Computed values

Crystal  Space group  Case  Functional  Remark  Result  measured
Pd2AuTe6  P-31m  P-31m order with 33% unlike pairs  r²SCAN  -  N(E) within ~0.4 eV of E_F 0.506 states/eV per atom; total energy with respect to the P-31m configuration with 67% unlike-atom pairs 6.487 meV atom⁻¹  -
Ti2Rh2Co2ZnAl  Imma  -  GGA-PBEsol  -  N(E) within ~0.4 eV of E_F 0.575 states/eV per atom; VRH shear modulus G 76.27 GPa; E_Hill 203.9 GPa; highest zone-center phonon frequency of the computed cell 392.9 cm-1; energy per atom referenced to the P-4m2 atomic arrangement -12.07 meV atom⁻¹; Poisson's ratio from the Hill-averaged bulk and shear moduli 0.337  -
CuGeF6  P-3  -  r²SCAN  doubtful: the average over energy may be far from the value at the Fermi level itself, and can even change the other way  N(E) within ~0.4 eV of E_F 0.297 states/eV per atom  -
La8P3NS3  R-3m  -1% biaxial strain in the (10-10) plane  GGA-PBEsol  -  N(E) within ~0.4 eV of E_F 0.597 states/eV per atom; strain energy 1.999 meV atom⁻¹; average of the two in-plane principal stresses (tension taken as positive) -1.210 GPa  -
IrRh3Al12  Imm2  +3.6% shear strain between [100] and [001]  GGA-PBEsol  -  N(E) within ~0.4 eV of E_F 0.221 states/eV per atom; strain energy 1.984 meV atom⁻¹; tangential stress 1.306 GPa  -
Zr3As  I-4  on the lattice of Zr3Sb  GGA-PBEsol  -  N(E) within ~0.4 eV of E_F 0.913 states/eV per atom  -
InB6N4As3  Imm2  -2.4% biaxial strain in the (010) plane, other dimensions held  GFN1-xTB (tight binding)  -  N(E) within ~0.4 eV of E_F 0.067 states/eV per atom  -
ZrNb3Se8  R-3m  +2.4% biaxial strain in the (0001) plane, other dimensions held  r2SCAN+rVV10  -  N(E) within ~0.4 eV of E_F 0.566 states/eV per atom; strain energy 12.46 meV atom⁻¹; average of the two in-plane principal stresses (tension taken as positive) 3.450 GPa  -
TiW3S7Te  P3m1  -  TASK  -  N(E) within ~0.4 eV of E_F 0.153 states/eV per atom  -
TiIrSi  Pnma  at 15 GPa  r²SCAN  -  N(E) within ~0.4 eV of E_F 0.578 states/eV per atom  -
SrFeAl2  P21/m  -  GGA-PBEsol  -  N(E) within ~0.4 eV of E_F 1.015 states/eV per atom; VRH shear modulus G 29.62 GPa; E_Hill 74.14 GPa; largest single-site spin moment (m_max) 1.430 Bohr magnetons; Poisson's ratio from the Hill-averaged bulk and shear moduli 0.252; longitudinal sound speed in the polycrystalline material 4.739 km/s  -
TaAg3Al2  P63/mmc  on the lattice of TaCu3Al2  SOGGA11  -  N(E) within ~0.4 eV of E_F 0.403 states/eV per atom  -
ZrAuPb  Pnma  -  MS-B86bl  -  N(E) within ~0.4 eV of E_F 0.460 states/eV per atom  -
C12H16Cl2AuN4O8  P-1  -  r2SCAN+D3(BJ)  -  N(E) within ~0.4 eV of E_F 0.066 states/eV per atom  -
BaCuCrAs2  I-4m2  spins up-up-down  AM05  -  N(E) within ~0.4 eV of E_F 0.762 states/eV per atom; spin polarization near E_F 7.61 %; largest single-site spin moment (m_max) 2.316 Bohr magnetons; total energy with respect to the solution started from parallel spins 206.8 meV per Cr atom  -
CoNiSi  Pnma  -  GGA-PBEsol  -  N(E) within ~0.4 eV of E_F 0.789 states/eV per atom  -
InZnVF6  P312  spins alternating (10-11) planes  r²SCAN  -  N(E) within ~0.4 eV of E_F 0.345 states/eV per atom; largest single-site spin moment (m_max) 1.904 Bohr magnetons; energy difference E − E_FM (reference initialized as FM) 9.79 meV per V atom  -
Ag2BiGaSe4  P1  P1 order  MS-PBEl  -  N(E) within ~0.4 eV of E_F 0.175 states/eV per atom  -
CaBi4O6Br2  I4/mmm  -  r2SCAN+D3(BJ)  -  N(E) within ~0.4 eV of E_F 0.118 states/eV per atom; VRH shear modulus G 31.28 GPa; E_Hill 76.94 GPa; elastic stiffness coefficient c11 135.6 GPa; elastic stiffness coefficient c12 78.78 GPa; elastic stiffness coefficient c13 23.47 GPa  -
BaVAs2O8  C2/m  -  AM05  -  N(E) within ~0.4 eV of E_F 0.237 states/eV per atom; spin polarization near E_F 97.24 %; largest single-site spin moment (m_max) 0.949 Bohr magnetons  -
Pd3Te8  R-3  +2.4% uniaxial strain along [0001]  GGA-PBEsol  -  N(E) within ~0.4 eV of E_F 0.506 states/eV per atom; strain energy 3.869 meV atom⁻¹; uniaxial stress σ (positive in tension) 1.916 GPa  -
ordered Hf0.5Ti1.5Sn  P-6m2  -  rSCAN  -  N(E) within ~0.4 eV of E_F 0.771 states/eV per atom  -
TaSe5  Cmcm  at 3 GPa  rVV10  -  N(E) within ~0.4 eV of E_F 0.431 states/eV per atom  -
CsCl-type MnRh  -  spins up-up-down  LDA  -  N(E) within ~0.4 eV of E_F 1.038 states/eV per atom; spin polarization near E_F 12.70 %; largest single-site spin moment (m_max) 3.314 Bohr magnetons; relative total energy (ferromagnetic start = 0) -3.928 meV per Mn atom  MnRh (tetragonal CuAu (L1_0) type, P4/mmm): ordered moment = 2.3 μB (for Mn, 77 K, neutron diffraction)
BaRuPtO6  P312  -  GGA-PBEsol  -  N(E) within ~0.4 eV of E_F 0.442 states/eV per atom; spin polarization near E_F 38.52 %; largest single-site spin moment (m_max) 1.236 Bohr magnetons  -
HfPd9Ga2  P4/mmm  on the lattice of HfPd9Sn2  SCAN  -  N(E) within ~0.4 eV of E_F 0.632 states/eV per atom  -
Cu9In4  P-43m  at 10 GPa  MN12-SX  -  N(E) within ~0.4 eV of E_F 0.135 states/eV per atom  -
ordered Al0.5Ga0.5B2  Immm  -  GGA-PBEsol  -  N(E) within ~0.4 eV of E_F 0.137 states/eV per atom  -
Ni2Pt2Al5Si3  Fmm2  -  r²SCAN  -  N(E) within ~0.4 eV of E_F 0.306 states/eV per atom  -
Hf4NiPd7Pb4  P-43m  -  MGGAC  -  N(E) within ~0.4 eV of E_F 0.394 states/eV per atom  -
Ta5NbMo6  Immm  -  MVS  -  N(E) within ~0.4 eV of E_F 0.757 states/eV per atom  -
LiAgCu4Ga2S8  Amm2  -1% biaxial strain in the (010) plane  GGA-PBEsol  -  N(E) within ~0.4 eV of E_F 0.613 states/eV per atom; strain energy 1.104 meV atom⁻¹; average of the two in-plane principal stresses (tension taken as positive) -0.965 GPa  -